Calculated properties

Compound & Space group & System & Functional & Remark & Result \\
\hline
PbCs2GeBr6 & I4/mmm, no. 139 & Cl_Br, substitution level 1/18 & rev-vdW-DF2 & - & computed widest gap near the Fermi level 1.231 eV; computed gap between filled and empty levels 1.231 eV \\
MoNbS4 & Cm, no. 8 & - & r2SCAN+rVV10 & doubtful: it includes the strain energy of another functional's geometry & formation energy -1.14 eV per atom \\
Na2LaYTe2S2 & P2/m & - & PBEsol & - & density 4.312 g/cm³; mean distance to the nearest neighbour 2.905 Å; lattice constant a 7.394 Å; lattice constant b 4.254 Å; lattice constant c 7.594 Å; β of the conventional cell 107.0 ° \\
Bi2MnS4 & P-1, no. 2 & Al_Mn (site 2 of 2), substitution level 1/4 & LDA & not the ground state; doubtful: it includes the strain energy of another functional's geometry & substitution energy -0.86 eV \\
SnCdPb3Te5 & Cm, no. 8 & - & r2SCAN & - & formation energy -0.44 eV per atom \\
Zn8CuHf3 & Cm, no. 8 & neutral Va_Zn (site 1 of 4), supercell size: 36 atoms & HSE06 & - & density of states within about 0.4 eV of the Fermi level 0.474 states/eV per atom \\
weberite-type GaNiNa2F7 & - & - & N12 & not the ground state & largest spin moment on one atom 1.656 μB \\
BiAu3Mg4 & R-3m, no. 166 & - & HSE06 & - & density of states within about 0.4 eV of the Fermi level 0.242 states/eV per atom \\
ordered Sn0.2Ge0.6Si0.2 & Cm, no. 8 & neutral Va_Si (site 2 of 2), pure-element reservoirs, 30-atom supercell & vdW-DF-cx & doubtful: it includes the strain energy of another functional's geometry & formation energy 2.01 eV \\
GaAuPdPt & P4mm, no. 99 & - & LDA & - & density of states within about 0.4 eV of the Fermi level 0.282 states/eV per atom \\
Ag2AuGaF6 & C2/m & - & PBEsol & - & lattice constant a 6.981 Å; lattice constant b 8.547 Å; lattice constant c 5.005 Å \\
ordered W0.75Mo0.25C & P-6m2, no. 187 & neutral Va_C (next to 3 Mo and 3 W), pure-element reservoirs, 32-atom supercell & HSE06 & doubtful: it includes the strain energy of another functional's geometry & formation energy 2.87 eV \\
GaIn5P6 & C2, no. 5 & (100) facet, film thickness 18.5 Å & HISS & doubtful: it includes the strain energy of another functional's geometry & surface energy 0.78 J/m² \\
NiCr4V5 & P4/mmm, no. 123 & (101) facet, film thickness 5.7 Å & HSE06 & - & work function 3.69 eV \\
Ga4Sc2La & Immm, no. 71 & (010) facet, film thickness 8.3 Å & HSE06 & - & work function 3.66 eV \\
LaIrIn4 & Pmma & (001) surface, 22.3 Å film & r2SCAN & - & work function 3.33 eV \\